Computed values

crystal; space group; functional; absorption of a small sphere in water (400 to 700 nm) [μm²/μm³]; absorption of a small sphere in water (700 to 1350 nm) [μm²/μm³]
Ba₂Ag₃GaGe₄; P4̄m2; r2SCAN; 19; 7.8
La2AuZn4Al3; P-4m2; r2SCAN; 17; 5.9
ordered BaPt₃In₀.₅Ga₀.₅; R3̄m; r2SCAN; 17; 4.7
La₅P₄Te; Immm; r²SCAN+rVV10; 9.5; 3.1
SrCuZnAl; R3m; r2SCAN; 29; 6.2
Pt₂Cu₃; R3̄m; r2SCAN; 19; 3.0
Rh₂Al; Pnma; r2SCAN; 13; 3.3
TiNiRhSn; I4̄m2; r2SCAN; 9.6; 3.5
LaYRu; P6̄2m; r2SCAN; 12; 3.9
YPd5Ga2; I4/mmm; r2SCAN; 13; 5.6
NbRuIrZn; F4̄3m; r2SCAN; 5.2; 2.1
Hf2In5; P4/mbm; r2SCAN; 13; 4.7